DFT results

1. Hf$_2$Ta$_2$C$_3$ in C2/m, (001) surface, film 5.3 angstroms in thickness: DFT-r2SCAN density of electronic states g(E) within roughly 0.2 eV on either side of the Fermi level 0.509 states/eV per atom
2. YZr$_5$N$_6$ in C2/m, (010) surface, film 4.9 angstroms in thickness: DFT-HSE06 density of electronic states g(E) within roughly 0.2 eV on either side of the Fermi level 0.467 states/eV per atom
3. TbNi2Si2 in I4/mmm: DFT-PBEsol density of electronic states g(E) within roughly 0.2 eV on either side of the Fermi level 1.768 states/eV per atom, spin polarisation in the vicinity of the Fermi level -66.16 %, largest on-site spin moment 5.970 μB
4. ordered Hf$_{0.8}$Zr$_{0.2}$Co in P4/mmm, (110) surface, film 4.4 angstroms in thickness: DFT-r2SCAN (remark: doubtful) density of electronic states g(E) within roughly 0.2 eV on either side of the Fermi level 0.765 states/eV per atom, largest on-site spin moment 0.918 μB
5. MgSn2 in C2/m, (100) surface, 9.5 Å film: DFT-PBEsol density of electronic states g(E) within roughly 0.2 eV on either side of the Fermi level 0.474 states/eV per atom
6. Sc$_6$AsS$_5$ in C2/m, (010) surface, film 16.5 angstroms in thickness: r2SCAN+rVV10 density of electronic states g(E) within roughly 0.2 eV on either side of the Fermi level 0.450 states/eV per atom
7. InAu$_2$SbBi$_2$, (11$\bar{2}$0) thin film, thickness: approx. 9 Å, indexing: ordered cell, substitution: Ag for outermost In: SG4 density of electronic states g(E) within roughly 0.2 eV on either side of the Fermi level 0.440 states/eV per atom
8. Ba$_4$Mg$_3$ in I4/mmm: DFT-PBEsol density of electronic states g(E) within roughly 0.2 eV on either side of the Fermi level 0.892 states/eV per atom
9. YNi$_2$Al$_2$ in I4/mmm: vdW-DF3-opt1 density of electronic states g(E) within roughly 0.2 eV on either side of the Fermi level 0.665 states/eV per atom
10. Sc$_6$Ga$_2$N in Fm$\bar{3}$m: SOGGA density of electronic states g(E) within roughly 0.2 eV on either side of the Fermi level 0.860 states/eV per atom
11. SrCuMnSe$_3$ in Cmcm, (110) surface, film 11.2 angstroms in thickness: DFT-HSE06 density of electronic states g(E) within roughly 0.2 eV on either side of the Fermi level 0.196 states/eV per atom, spin polarisation in the vicinity of the Fermi level 99.66 %, largest on-site spin moment 4.447 μB
12. Rh$_8$Sn in I4/mmm: HSEsol density of electronic states g(E) within roughly 0.2 eV on either side of the Fermi level 1.073 states/eV per atom
13. Fe6SiGe2 in P-62m, (10-10) surface, 5.6 Å film: DFT-r2SCAN density of electronic states g(E) within roughly 0.2 eV on either side of the Fermi level 0.686 states/eV per atom, spin polarisation in the vicinity of the Fermi level -42.38 %, largest on-site spin moment 2.920 μB
14. Cr$_5$Mn in C2/m, (110) surface, film 10.6 angstroms in thickness: HISS density of electronic states g(E) within roughly 0.2 eV on either side of the Fermi level 0.508 states/eV per atom
15. Sc5In4Ga in P4/mmm, (101) surface, 9.4 Å film: DFT (LDA) (remark: doubtful) density of electronic states g(E) within roughly 0.2 eV on either side of the Fermi level 1.058 states/eV per atom
16. La$_6$Al$_7$ in R$\bar{3}$m, (10$\bar{1}$1) surface, film 14.9 angstroms in thickness: DFT-PBEsol density of electronic states g(E) within roughly 0.2 eV on either side of the Fermi level 0.874 states/eV per atom
17. LaRhGa in P4/nmm, (100) surface, 10.7 Å film: DFT (LDA) density of electronic states g(E) within roughly 0.2 eV on either side of the Fermi level 0.859 states/eV per atom
18. W$_2$Mo in I4/mmm, (101) surface, film 11.9 angstroms in thickness: DFT-HSE06 density of electronic states g(E) within roughly 0.2 eV on either side of the Fermi level 0.565 states/eV per atom
19. TaNiSi in Pnma, (100) surface, film 9.2 angstroms in thickness: DFT-PBEsol density of electronic states g(E) within roughly 0.2 eV on either side of the Fermi level 0.869 states/eV per atom
20. La$_3$Pt$_4$Ge$_2$ in C2/m: vdW-DF2 density of electronic states g(E) within roughly 0.2 eV on either side of the Fermi level 0.684 states/eV per atom
21. TaAu$_5$ in Amm2, (010) surface, film 8.4 angstroms in thickness: HSEsol (remark: doubtful: the cells may differ in a second way, such as a distortion that only some of them made, so their differences needn't come from the stated change) density of electronic states g(E) within roughly 0.2 eV on either side of the Fermi level 0.367 states/eV per atom
22. Au$_5$Cu$_4$Ga$_2$ in C2/m, (100) surface, film 8.5 angstroms in thickness: r2SCAN+D4+SOC density of electronic states g(E) within roughly 0.2 eV on either side of the Fermi level 0.281 states/eV per atom
23. BAs, (110) film, about 12 Å thick, with Sb for the outermost As: DFT-PBEsol density of electronic states g(E) within roughly 0.2 eV on either side of the Fermi level 0.067 states/eV per atom
24. VMo in Pmmn, (010) surface, 13.0 Å film: DFT-HSE06 density of electronic states g(E) within roughly 0.2 eV on either side of the Fermi level 0.706 states/eV per atom